Simulation summary

MgVMoO4 in C2221 by r²SCAN+U -> largest altermagnetic splitting between spin-up and spin-down bands 0.22 eV, average AM spin splitting 0.037 eV, E(lowest non-altermagnetic order) − E(lowest altermagnetic order) 1.7 meV per magnetic atom